Simulation summary

crystal & symmetry & case & method & remark & result \\
\hline
hafnium tantalum molybdenum germanide (Hf$_4$Ta$_3$MoGe$_4$) & #6 & - & r²SCAN & - & average volume per atom 17.8 Å³ per atom \\
BaMgAsF(100) surface & #129 & 13.1 Å film & TASK & - & EA 0.89 eV \\
Sr3Sn2O7 & Cmcm & Br substituting for O (site 1 of 4), 1 in 28 & r²SCAN & - & substitution energy E$_{sub}$ 5.14 eV \\
Mg$_2$GeO$_4$ & #141 & substitutional Ni on the Mg site, 1 in 8 & mBJ & - & cell spin magnetic moment 2 μ_B; maximum site-projected spin moment 1.779 μ_B; median optical excitation energy 13.34 eV \\
Sc$_3$Ag$_3$Te$_2$Se$_4$ & #12 & - & PET-MAD-S 1.6+D3(BJ) (machine-learned potential) & - & bulk modulus B$_0$ 65 GPa \\
Hg7Se3Te4 & Cm & neutral Hg vacancy (site 1 of 7), 42-atom cell & HSE06 & - & calculated E$_{LUMO}$ − E$_{HOMO}$ 0.000 eV \\
Cu2ZnSnSe4 & I-42m & Zr substituting for Cu, 1 in 10 & GAM & doubtful: the moment doesn't fit the electron count, so bands are partly filled on this k-mesh & cell spin magnetic moment 0.553 μ_B; maximum site-projected spin moment 0.218 μ_B \\
Ce4CuPt3In2 & Amm2 & - & PBEsol & - & energy of mixing ΔE$_{mix}$ (reference states: Ce$_2$Pt$_2$In and Ce$_2$Cu$_2$In, both in space group P4/mbm) -11.30 meV atom⁻¹ \\
SnSi5C2Ge4 & P1 & neutral Sn-on-Ge antisite (site 2 of 4), 24-atom cell & PBEsol & doubtful: the cells may differ in a second way, such as a distortion that only some of them made, so their differences needn't come from the stated change & average outward breathing displacement of the defect's nearest neighbours 0.164 angstrom; max. displacement of host atoms 0.453 angstrom \\
Fe$_2$Ni$_5$ intermetallic & #15 & (110) facet, 8.0 Å film & r²SCAN & - & work function Φ 4.53 eV \\
MnPdGa$_2$ intermetallic & #123 & - & PBEsol & without LO-TO splitting & ω$_{max}$(Γ) 246 cm^-1 \\
Pt$_2$AgGa intermetallic & #123 & neutral Ga vacancy, 32-atom cell & r2SCAN+SOC & - & DOS near E$_F$ (about ±0.4 eV) 0.282 states/eV per atom \\
calcium titanium fluoride (CaTiF$_6$) & #225 & (001) facet, 8.2 Å film & HSE06 & - & EA 4.03 eV \\
lanthanum titanium oxide (LaTiO$_3$) & #2 & neutral La self-interstitial, 30-atom cell & r2SCAN+SOC & - & DOS near E$_F$ (about ±0.4 eV) 0.337 states/eV per atom \\
rubidium copper gold oxide (Rb$_4$CuAu$_3$O$_8$) & #8 & - & r²SCAN & - & ΔE$_f$ -0.97 eV/atom \\
V5CoPt4 & P4/mmm & (110) surface, 3.8 Å film & r²SCAN & - & calculated band gap 0.00 eV \\
ordered In$_{0.2}$Ga$_{0.8}$Sb(100) surface & #82 & 19.6 Å film & HSE06 & - & calculated band gap 1.07 eV \\
tungsten tin sulfide (WSnS$_4$) & #12 & 2D form, 4 layers & LDA & doubtful & work function Φ 6.13 eV \\
vacancy-ordered double perovskite Cs$_2$SnBr$_6$(111) surface & - & 6.2 Å film & PBE0@PBE & - & ionization potential 7.54 eV \\
magnesium mercury beryllium sulfide (MgHgBeS$_3$) & #156 & (11$\bar{2}$0) facet, 7.7 Å film & PBEsol+D3 & - & EA 3.91 eV \\
zirconium platinum silicide (ZrPtSi) & #157 & substitutional Sn on the Si site (next to 3 Pt and 6 Zr), 1 in 9 & HSE06 & doubtful: it includes the strain energy of another functional's geometry & substitution energy E$_{sub}$ 1.67 eV \\
nickel vanadium oxide (NiVO$_4$) & #74 & substitutional Mo on the vanadium site, 1 in 6 & optPBE-vdW & doubtful: it includes the strain energy of another functional's geometry & substitution energy E$_{sub}$ 0.54 eV \\
Y$_2$Sc$_4$Ge$_3$O$_2$ & #139 & neutral O vacancy, 33-atom cell, from the pure elements & r²SCAN & - & defect formation energy 6.95 eV \\
NaMgCuF6 & P312 & (11-20) surface, 10.3 Å film & r2SCAN+rVV10 & doubtful: the run may have ended in a false, metastable or unconverged electronic or spin state & maximum site-projected spin moment 1.228 μ_B \\